[r2SCAN meta-GGA] Zr₅SbAs₂ (I4/mcm): absorption cross section per unit volume of a small sphere in water from 400 to 700 nm = 17 μm²/μm³, absorption cross section per unit volume of a small sphere in water from 700 to 1350 nm = 5.2 μm²/μm³
[r2SCAN meta-GGA] Ag₃Sn (I4/mmm): interband contribution to ε_2 at 3 eV = 8.6, interband contribution to ε_2 at 5 eV = 4.1
[r2SCAN+rVV10] Fr2AsCl5 (I4mm): in-plane (ab) hole effective mass = 2.0 m_e
[r2SCAN meta-GGA] MgCrAu₁₄ (P4/mmm): E_f = -0.1 eV/atom